First-principles data

- C2H8N4O3 (No. 14), pressure: 1 GPa: r2SCAN+D3(BJ) (remark: doubtful) electron band mass 2.36 m_0
- C22H15Br2O6P (No. 1): rVV10 (remark: doubtful) electron band mass 4.28 m_0
- ScGa2AlN4 (Pm), at 4 GPa: DFT-PBEsol electron band mass 0.29 m_0
- CuInTe2 (Pm): TASK electron band mass 0.30 m_0 [experimental value: CuInTe2 (I-42d): electron mass = 0.155 m_e (density-of-states, donor degeneracy factor 1/2 assumed, carrier concentration vs temperature)]
- BaP2O6 (No. 15), fixed BaAs2O6 cell: DFT-PBEsol electron band mass 0.57 m_0
- Ga7AlTe3Se5 (No. 156): rev-vdW-DF2 electron band mass 0.08 m_0
- SiO2 (P21/c): DFT-PBEsol electron band mass 0.51 m_0 [experimental value: SiO2 (amorphous): electron mass = 0.5 m_e (film, tunnelling effective mass, thermally grown thin oxide, Fowler-Nordheim tunnelling)]
- face-centered cubic Ar, pressure: 4.5 GPa: vdW-DF3-opt1 electron band mass 0.46 m_0 [experimental value: Ar (solid, Fm-3m) at ambient pressure: electron mass = 0.5 m_e (from Wannier series of Xe impurity, impurity exciton spectra)]
- C8H4N2S2 (No. 14), pressure: 2 GPa: rVV10 (remark: doubtful) electron band mass 3.85 m_0
- C4H10N2O4 (P212121), -0.5% biaxial strain in the (001) plane: rVV10 electron band mass 3.37 m_0
- C4H10N2S4 (No. 14): HSE06+D3(BJ) electron band mass 1.26 m_0
- C2HBr5 (No. 62), pressure: 1.5 GPa: optB88-vdW electron band mass 1.19 m_0
- CdB2O4 (No. 87): DFT-PBEsol electron band mass 0.58 m_0
- SbPbF7 (No. 2): r2SCAN+rVV10 electron band mass 1.07 m_0
- Bi2InS4I (No. 12), +3% (001) biaxial strain, out-of-plane dimension fixed: DFT-PBEsol electron band mass 0.37 m_0
- YCu2BiO2Se2 (No. 8): DFT (r2SCAN) electron band mass 0.34 m_0